First-principles data

crystal  symmetry  system  method  remark  result
MnV3P2  I4mm  -  HSE  doubtful  energy of formation -0.8 eV/atom
RbIF6  R-3  on the lattice of CsIF6  GGA-PBEsol  -  lowest optical phonon at the zone centre (negative if imaginary) 13.99 cm⁻¹; mean electronic relative permittivity 2.198; long-wavelength refractive index (mean over directions) 1.482; birefringence (extraordinary less ordinary index) 0.022